{"compound": "AgCuB2S4", "space_group": "I-4", "method": "r2SCAN+rVV10", "cell volume per atom [A^3/atom]": 15.0}
{"compound": "Sr2HfO4", "space_group": "Pbca", "method": "r2SCAN", "net magnetic moment μ [μB per atom]": 0.00}
{"compound": "HgCdIn4Se8", "space_group": "F-43m", "system": "(311)-oriented surface", "method": "r2SCAN", "specific surface energy [J m-2]": 0.37}
{"compound": "SrCaS2", "space_group": "R-3m", "method": "HSE06", "calculated direct band gap [eV]": 4.11, "calculated Eg (with SOC) [eV]": 3.38, "crystal density [g cm⁻³]": 3.15, "energy relative to competing phases [meV atom⁻¹]": 12}
{"compound": "2H-MoSe2", "space_group": "P63/mmc", "method": "optB86b-vdW", "crystal density [g cm⁻³]": 6.85, "energy relative to competing phases [meV atom⁻¹]": -267, "expt.": "density = 6.9 g/cm³"}
{"compound": "Ba2TiSiN4", "space_group": "Pca21", "method": "r2SCAN", "crystal density [g cm⁻³]": 5.32, "energy relative to competing phases [meV atom⁻¹]": 79, "atomisation energy per atom [eV atom⁻¹]": 5.44}
{"compound": "CuSiTe2", "space_group": "C2/m", "method": "HSE06", "calculated band gap Eg [eV]": 0.00}
{"compound": "Sc4Ge2O4Te", "space_group": "C2/c", "method": "r2SCAN", "cell volume per atom [A^3/atom]": 16.1}
{"compound": "Ga8Ge", "space_group": "Fmmm", "system": "(001)-oriented surface", "method": "r2SCAN", "specific surface energy [J m-2]": 0.51}
{"compound": "Al2SbTe", "space_group": "P4/mmm", "method": "r2SCAN", "net magnetic moment μ [μB per atom]": 0.00}
{"compound": "PoO2 (polonium(IV) oxide)", "space_group": "Pa-3", "method": "r2SCAN", "crystal density [g cm⁻³]": 9.40, "energy relative to competing phases [meV atom⁻¹]": 77, "atomisation energy per atom [eV atom⁻¹]": 3.63, "expt.": "PoO2 (cubic, Fm-3m): density = 8.9 g/cm³ (298 K)"}
{"compound": "Si8BC8P", "space_group": "P3m1", "method": "HSE06 with spin-orbit coupling where it matters, at 300 K", "HSE06 hole DOS mass [m_e]": 1.04}